Computed values

Crystal, Symmetry, Method, Result
Sr₂CaO₃, P3̄m1, r²SCAN, basal-plane hole effective mass 1.5 m_e; hole effective mass along the c axis 1.6 m_e
AlCrIrO₆, P4₂nm, r²SCAN+U, shear modulus μ 122 GPa; modulus of elasticity 314 GPa; Poisson's ratio (μ) 0.28; ρ 6.96 g cm⁻³; bulk modulus 241 GPa; universal anisotropy index (5G_V/GR + KV/KR − 6) 1.5
KCrGeSe3, P21/m, r²SCAN+rVV10, electron density-of-states effective mass 0.97 m_e; Nc at 300 K 2.4e+19 per cm³; energy distance to the next-lowest conduction band with the same spin orientation 0.01 eV; separation between the spin-up and spin-down conduction band minima 0.54 eV; hole mass 0.59 m_e; effective hole mass for density of states calculations 0.99 m_e
Mg3Au4In7, C2/m, r²SCAN, hyperbolic spectral bandwidth Δ(ħω) 0.00 eV; average interband dielectric loss factor ε″ over the 800–2500 nm band 70
Nb4FeBi2, I4/mcm, r²SCAN, orbital-resolved DOS at EF for Nb 4d (eV⁻¹ per Nb atom) 0.50; orbital-resolved DOS at EF for Fe 3d (eV⁻¹ per Fe atom) 0.60; orbital-resolved DOS at EF for Bi 6s (eV⁻¹ per Bi atom) 0.008; orbital-resolved DOS at EF for Bi 6p (eV⁻¹ per Bi atom) 0.081
Pd₃PtB, Imma, r²SCAN, unscreened plasma energy of the conduction electrons 5.11 eV; lowest of the three principal unscreened plasma energies 4.97 eV; lowest plasmon energy 23.26 eV; plasmonic figure of merit −ε′/ε″ at 633 nm 0.50; absorptance averaged over the solar spectrum in the opaque limit 35 %; visible light transmittance of a 10 nm film 28 %
Ca₃AlSb₃, Cmce, r²SCAN+SOC, SOC-induced valence-band spin splitting 0.00 meV; VB spin-splitting coefficient α 0.00 eV Å; CB spin splitting 0.00 meV; k-linear conduction-band spin-splitting coefficient 0.00 eV Å
EuTl₃, Pm3̄m, r²SCAN, unscreened plasma energy of the conduction electrons 6.12 eV; lowest plasmon energy 10.44 eV; plasmonic figure of merit −ε′/ε″ at 633 nm 1.7; absorptance averaged over the solar spectrum in the opaque limit 19 %; visible light transmittance of a 10 nm film 32 %; average interband dielectric loss factor ε″ over the 800–2500 nm band 52
Li₄NiMn₃(PO₄)₄, Pm, r²SCAN+U shifted to the HSE06 gap, long-wavelength limit of the optical refractive index n∞ 1.68; clamped-ion dielectric permittivity ε(∞) 2.81; index of refraction at 589 nm 1.69; optical anisotropy Δn in the long-wavelength limit 0.010; birefringence (λ = 589 nm) 0.010; reciprocal dispersive power 61
K₃Hg(NO₂)₄(NO₃), Pnma, r²SCAN, formation energy relative to the convex hull 107 meV atom⁻¹; cohesive energy of the solid 3.67 eV per atom; ρ 3.13 g cm⁻³; formation energy with SOC -0.754 eV per atom
Na2PrHoS4, P2/m, r²SCAN shifted to the HSE06 gap, long-wavelength limit of the optical refractive index n∞ 2.23; clamped-ion dielectric permittivity ε(∞) 4.98; index of refraction at 589 nm 2.35; optical anisotropy Δn in the long-wavelength limit 0.126; birefringence (λ = 589 nm) 0.157; reciprocal dispersive power 14
NiPd₆Au, P4/mmm, r²SCAN, elastic constant C11 217 GPa; elastic constant C12 162 GPa; elastic constant C13 160 GPa; elastic constant C33 213 GPa; elastic constant C44 77.1 GPa; elastic constant C66 70.7 GPa
Pd₁₂In₃Ga, P4/mmm, r²SCAN, interband part of Im ε(ω) at a photon energy of 0.5 eV 37; interband part of Im ε(ω) at a photon energy of 0.75 eV 26; interband part of Im ε(ω) at a photon energy of 1 eV 25; interband part of Im ε(ω) at a photon energy of 1.25 eV 23; interband part of Im ε(ω) at a photon energy of 1.5 eV 31; interband part of Im ε(ω) at a photon energy of 2 eV 29
Hf2CoAs2, P63/mmc, r²SCAN, Drude plasma energy ħΩ_p 2.85 eV; root-mean-square Fermi velocity 4.45 ×10⁵ m/s; electrical resistivity times electron MFP 28.6 ×10⁻¹⁶ Ω m²; minimum plasma frequency 2.45 eV; largest principal plasma frequency 3.51 eV; product of resistivity and electron mean free path along the most favourable axis 18.5 ×10⁻¹⁶ Ω m²
ErRh₂Si₂, I4/mmm, r²SCAN, real part of the dielectric constant at a wavelength of 633 nm -2.8; Im(ε) at 633 nm 18
Na₂LaAcTe₄, P2/m, r²SCAN+rVV10, occupation n_5d per La atom 1.8; occupation n_4f per La atom 0.2; band center ε_4f − E_VBM of occupied La states -0.76 eV; occupation n_6d per Ac atom 1.9; occupation n_5f per Ac atom 0.4; band center ε_5f − E_VBM of occupied Ac states -1.96 eV